DFT results

Compound; Case; Method; Remark; Net spin moment (charge state 0) [μB]
C dangling bond (backed by three C, a C on a Si site of the top layer) with added H near the interface of SiO2 on the polar faces of 4H-SiC (model 4); depth 1.1 Å in the 4H-SiC, SiO₂ on Si-face (0001), interface 1; DFT-HSE06; one site in one model; 0.00